Simulation summary

| compound | space group | method | result |
|---|---|---|---|
| La3Ir2Si2 | Cmcm | r²SCAN | silicon 3p occupation number per atom 2.8; occupied Si 3p band center relative to the Fermi level -3.14 eV |
| Ba₂AuZn₄Ga₃ | P4̄m2, No. 115 | r²SCAN | gallium 4s occupation number per atom 1.6; occupied Ga 4s band center relative to the Fermi level -5.98 eV; gallium 4p occupation number per atom 3.2; occupied Ga 4p band center relative to the Fermi level -2.07 eV |
| Ba4BiAsO | Cmcm | r2SCAN+rVV10 | barium 5p occupation number per atom 5.9; VBM-referenced center of mass of the occupied Ba 5p partial DOS -13.35 eV; bismuth 6s occupation number per atom 1.8; VBM-referenced center of mass of the occupied Bi 6s partial DOS -9.41 eV; bismuth 6p occupation number per atom 4.8; VBM-referenced center of mass of the occupied Bi 6p partial DOS -0.93 eV |
| ordered RhGa₀.₈Al₀.₂ | P4/mmm, No. 123 | r²SCAN | aluminum 3p occupation number per atom 2.0; occupied Al 3p band center relative to the Fermi level -4.90 eV |
| CrFeAs | P-62m | r²SCAN | chromium 3d occupation number per atom 5.0; occupied Cr 3d band center relative to the Fermi level -2.02 eV; iron 3d occupation number per atom 6.8; occupied Fe 3d band center relative to the Fermi level -2.64 eV; arsenic 4s occupation number per atom 1.6; occupied As 4s band center relative to the Fermi level -12.29 eV |
| Na₃CeU₂Se₆ | C2/m, No. 12 | r2SCAN+rVV10 | selenium 4p occupation number per atom 4.7; VBM-referenced center of mass of the occupied Se 4p partial DOS -3.35 eV |
| Ba₈PdPtAu₂ | P2/m, No. 10 | r²SCAN | barium 5p occupation number per atom 6.0; occupied Ba 5p band center relative to the Fermi level -14.48 eV; palladium 4d occupation number per atom 9.7; occupied Pd 4d band center relative to the Fermi level -2.93 eV; platinum 5d occupation number per atom 9.5; occupied Pt 5d band center relative to the Fermi level -3.07 eV |
| Y₃AgGeS₇ | P6₃, No. 173 | r²SCAN | silver 4d occupation number per atom 9.7; VBM-referenced center of mass of the occupied Ag 4d partial DOS -3.88 eV; yttrium 4d occupation number per atom 1.7; germanium 4s occupation number per atom 1.2; VBM-referenced center of mass of the occupied Ge 4s partial DOS -10.11 eV; germanium 4p occupation number per atom 2.2 |
| nitrochlorobenzene | P1̄, No. 2 | r2SCAN+rVV10 | carbon 2p occupation number per atom 2.6; VBM-referenced center of mass of the occupied C 2p partial DOS -4.73 eV; hydrogen 1s occupation number per atom 0.6; VBM-referenced center of mass of the occupied H 1s partial DOS -5.86 eV; oxygen 2p occupation number per atom 4.7; VBM-referenced center of mass of the occupied O 2p partial DOS -3.68 eV |
| YbNi₂Zn₃ | P6/mmm, No. 191 | r²SCAN | zinc 3d occupation number per atom 10; occupied Zn 3d band center relative to the Fermi level -7.54 eV |
| Ca₂Y₅Fe₂ | Cmce, No. 64 | r²SCAN | yttrium 4d occupation number per atom 2.1; occupied Y 4d band center relative to the Fermi level -1.26 eV; iron 3d occupation number per atom 6.8; occupied Fe 3d band center relative to the Fermi level -2.34 eV |
| Na₃Mn₄F₁₂ | Im3̄, No. 204 | r2SCAN+U | manganese 3d occupation number per atom 5.0; occupied Mn 3d band center relative to the Fermi level -2.94 eV; fluorine 2p occupation number per atom 5.7; occupied F 2p band center relative to the Fermi level -4.92 eV |
| SrVN₂ | P2₁/c, No. 14 | r²SCAN | vanadium 3d occupation number per atom 3.4; VBM-referenced center of mass of the occupied V 3d partial DOS -3.72 eV; nitrogen 2p occupation number per atom 4.3; VBM-referenced center of mass of the occupied N 2p partial DOS -4.08 eV |
| Cu3MnSe2S2 | C2 | r²SCAN | copper 3d occupation number per atom 9.6; occupied Cu 3d band center relative to the Fermi level -2.42 eV; manganese 3d occupation number per atom 5.4; occupied Mn 3d band center relative to the Fermi level -2.83 eV; selenium 4p occupation number per atom 4.8; occupied Se 4p band center relative to the Fermi level -3.06 eV |
| FeMo₆Se₈ | P1, No. 1 | r²SCAN | iron 3d occupation number per atom 6.4; VBM-referenced center of mass of the occupied Fe 3d partial DOS -3.72 eV; molybdenum 4d occupation number per atom 5.2; VBM-referenced center of mass of the occupied Mo 4d partial DOS -2.51 eV; selenium 4p occupation number per atom 4.4; VBM-referenced center of mass of the occupied Se 4p partial DOS -3.44 eV |
| YRh₂In | P4/mmm, No. 123 | r²SCAN | indium 5p occupation number per atom 2.1; occupied In 5p band center relative to the Fermi level -3.19 eV |
| ZrPdSn | Pnma | r²SCAN | zirconium 4d occupation number per atom 3.0; occupied Zr 4d band center relative to the Fermi level -2.06 eV; palladium 4d occupation number per atom 9.3; occupied Pd 4d band center relative to the Fermi level -3.53 eV; tin 5s occupation number per atom 1.3; occupied Sn 5s band center relative to the Fermi level -8.17 eV |
| Pd14AuZn | Amm2 | r²SCAN | palladium 4d occupation number per atom 9.3; occupied Pd 4d band center relative to the Fermi level -2.50 eV; gold 5d occupation number per atom 9.7; occupied Au 5d band center relative to the Fermi level -4.29 eV; zinc 3d occupation number per atom 10; occupied Zn 3d band center relative to the Fermi level -7.02 eV |
| Y₃Pd₂Ge₄ | C2/m, No. 12 | r²SCAN | yttrium 4d occupation number per atom 1.9; occupied Y 4d band center relative to the Fermi level -2.42 eV; palladium 4d occupation number per atom 9.3; occupied Pd 4d band center relative to the Fermi level -3.56 eV; germanium 4s occupation number per atom 1.3; occupied Ge 4s band center relative to the Fermi level -8.90 eV |
| LiMnP₂S₆ | C2, No. 5 | r2SCAN+rVV10 | manganese 3d occupation number per atom 5.3; VBM-referenced center of mass of the occupied Mn 3d partial DOS -3.35 eV; phosphorus 3p occupation number per atom 2.9; sulfur 3p occupation number per atom 4.6; VBM-referenced center of mass of the occupied S 3p partial DOS -3.09 eV |
| K₃EuSi₂O₇ | P6₃/mmc, No. 194 | r²SCAN | potassium 3p occupation number per atom 6.0; VBM-referenced center of mass of the occupied K 3p partial DOS -12.37 eV; europium 5d occupation number per atom 1.3; VBM-referenced center of mass of the occupied Eu 5d partial DOS -2.85 eV; europium 4f occupation number per atom 6.2; VBM-referenced center of mass of the occupied Eu 4f partial DOS -0.79 eV |
| C32H34N4O10 | P-1 | r2SCAN+rVV10 | nitrogen 2p occupation number per atom 3.0; VBM-referenced center of mass of the occupied N 2p partial DOS -5.26 eV |
| Na2ZrMo3O12 | C2/c | r²SCAN | zirconium 4d occupation number per atom 1.7; VBM-referenced center of mass of the occupied Zr 4d partial DOS -3.57 eV; molybdenum 4d occupation number per atom 3.4; VBM-referenced center of mass of the occupied Mo 4d partial DOS -3.93 eV; oxygen 2p occupation number per atom 4.8; VBM-referenced center of mass of the occupied O 2p partial DOS -2.27 eV |
| C₁₇H₁₄AuClN₂ | P1̄, No. 2 | r2SCAN+rVV10 | carbon 2p occupation number per atom 2.8; VBM-referenced center of mass of the occupied C 2p partial DOS -5.15 eV; chlorine 3p occupation number per atom 5.6; VBM-referenced center of mass of the occupied Cl 3p partial DOS -2.30 eV |